Sm3O3(AsO4) (space group P21/c) / r²SCAN / formation energy: -3.09 eV per atom
Cs2CaO2 (space group Pna21) / r²SCAN / formation energy: -1.84 eV per atom
MgRhGe (space group P4/nmm) / r²SCAN / formation energy: -0.57 eV per atom
BaTi(CN2)F4 (space group C2/m) / r2SCANh / formation energy: -2.58 eV per atom
SnWO4 (space group C2/c) / r²SCAN / formation energy: -1.95 eV per atom [measured: SnWO4 (phase not stated): formation enthalpy -1163 kJ/mol (298 K)]
CoTe (space group P63/mmc) / r²SCAN / formation energy: -0.04 eV per atom [measured: formation enthalpy -38 kJ/mol (298 K)]
Ag2Sn2Si3P6 (space group I-42m) / r²SCAN / formation energy: -0.14 eV per atom
KBaCuO3 (space group Pbca) / r2SCAN+U / formation energy: -1.65 eV per atom
Be4HfN4 (space group P-3m1) / r2SCANh / formation energy: -1.16 eV per atom
AlVO4 (space group C2221) / r2SCAN+U / formation energy: -2.75 eV per atom
Cd3In (space group Cmcm) / r2SCAN+rVV10 / formation energy: 0.03 eV per atom
KBaBiUO7 (space group Ama2) / HSE06 / formation energy: -2.30 eV per atom